DFT results

Within r2SCAN+rVV10, SrPbTe2 (space group P-3m1) is found to have a shear modulus of 24 GPa and a Young's modulus of 61 GPa.
Nd6Mg23Si (space group Fm-3m) was studied in DFT-r2SCAN, where its shear modulus equals 23 GPa and its Young's modulus equals 58 GPa.
ordered Cs0.5Na0.5BaHgSeSF (space group C2/m) was studied in r2SCAN+rVV10, where its shear modulus equals 20 GPa and its Young's modulus equals 52 GPa.
Within DFT-r2SCAN, Lu3Ti2Pt3 (space group P6_3/mcm) is found to have a shear modulus of 38 GPa and a Young's modulus of 102 GPa.
Within DFT-r2SCAN, CoBe4Si (space group P-6m2) is found to have a shear modulus of 124 GPa and a Young's modulus of 295 GPa.
Ca4Ni4CrO3(PO4)(P2O7)3 (space group P1) was studied in r2SCAN+U, where its shear modulus equals 42 GPa and its Young's modulus equals 107 GPa.
Within DFT-PBEsol, Sc3GeS2 (space group P6322) is found to have a shear modulus of 60 GPa and a Young's modulus of 149 GPa.
ordered K0.5Li0.5YGeS3 (space group P2_1/m) was studied in r2SCAN+rVV10, where its shear modulus equals 16 GPa and its Young's modulus equals 42 GPa.